Calculations on hexagonal AlBNP (P6̄m2) with LDA yield a formation energy of -0.59 eV per atom.
Calculations on Na2La2Ti3O10 (I4/mmm) with LDA (remark: doubtful: it includes the strain energy of another functional's geometry) yield a formation energy of -3.33 eV per atom.
Calculations on orthorhombic Hf₂Si₄TiZr (Pmmm) with PBE (remark: doubtful: it includes the strain energy of another functional's geometry) yield a formation energy of -0.48 eV per atom.
Calculations on Ga4TeSe2S (Cm) with revPBE yield a formation energy of -0.46 eV per atom.
Calculations on K2LaV2O7 (P21/m) with PBE+U yield a formation energy of -2.73 eV per atom.
Calculations on Cu3Au-type InPt₃ with PBE yield a formation energy of -0.36 eV per atom.
Calculations on orthorhombic O₂SnZn (Imma) with LDA (remark: doubtful: it includes the strain energy of another functional's geometry) yield a formation energy of -1.39 eV per atom.
With PET-OMat-S (machine-learned potential), we obtain for WMo3Ag2Pt2 (Pmm2) a formation energy of 0.15 eV per atom.